Calculated properties

Formula; Symmetry; Case; Theory; Heat of formation [eV atom⁻¹]
rhombohedral Ga2MgS4; R-3m; -; r2SCAN+rVV10; -1.1
ScxY1−xN (x = 0.754); Fm-3m; random mixed crystal; DFT-r2SCAN; -2.1
monoclinic RuGaO4; P21/c; -; DFT-r2SCAN; -1.5
Ti2IBrCl2; Pmn21; -; r2SCAN+U+rVV10; -1.5